r2SCAN meta-GGA gives IrF₃ [Fd3̄m] a splitting of the top two valence bands of 0.00 eV.
r2SCAN+rVV10 gives C₂₁H₃₀AuF₆Sb [R3] a splitting of the top two valence bands of 0.00 eV.
r2SCAN meta-GGA predicts that BiCuHfS₄ [Imma] has a splitting of the top two valence bands of 0.02 eV.
r2SCAN meta-GGA predicts that CaSn₂O₂(PO₄)₂ [Fddd] has a splitting of the top two valence bands of 0.06 eV.